Computed values

DFT (PBEsol) gives α-PbO2-type tin(IV) oxide ((010)-plane biaxial strain: -1%) a longest distance from O to its first shell of neighbours of 2.116 Å and a strain normal to the (010) plane of 1.026 %.

DFT (PBE) predicts that orthorhombic Li$_4$ZrS$_3$O (Cmc2$_1$) (remark: doubtful) has a mean electron mass of 1.79 electron masses.